Calculated properties

[r2SCAN+rVV10] C14H13CuN3OS [P-1]: mean electron effective mass = 17.00 electron masses
[DFT (r2SCAN)] Cu3TaSe3S [R3m]: mean electron effective mass = 1.10 electron masses
[r2SCAN+U] CeV3B4O12 [R32]: mean electron effective mass = 36.00 electron masses
[r2SCAN+U] PbCd2CoF8 [P2/m]: mean electron effective mass = 1.10 electron masses
[r2SCAN+U+rVV10] Mn3Sb2O4I4 [Cmce]: mean electron effective mass = 1.90 electron masses
[DFT (r2SCAN)] Ba3IrO6 (barium iridium oxide) [C2/m]: mean electron effective mass = 1.70 electron masses
[r2SCAN+rVV10] C15H12N4S [P-1]: mean electron effective mass = 8.20 electron masses
[DFT (r2SCAN)] Ca2(SO4)2·H2O [C2]: mean electron effective mass = 0.59 electron masses